PBEsol run on α-cristobalite SiO2(101) surface with 4.9 single silanol groups per nm², band of the bend of CH bonded to two C and Ir (the 2nd highest in wavenumber of 8 such; 2 modes per cell) at the reacting site after the step O-H* + Ir(EtCp)(cod) → O-Ir(cod)* + EtCpH (cod = 1,5-cyclooctadiene), cell area 1.6 nm² (remark: such values missed their lab check in r2SCAN+rVV10; another conformer than in r2SCAN+rVV10; the product may have lower forms) finished: ω_harm (intensity-weighted mean) = 1322 1/cm